1. CdSe(10-10) covered by CuTe: r²SCAN interface energy 0.37 J/m²
2. F-terminated diamond(100) covered by TaSi2: r²SCAN interface energy -2.03 J/m²
3. Ta2B on Ga2AsP(110): r²SCAN interface energy 0.88 J/m²
4. 4H-SiC(000-1) covered by ZrFe2: r²SCAN interface energy 0.66 J/m²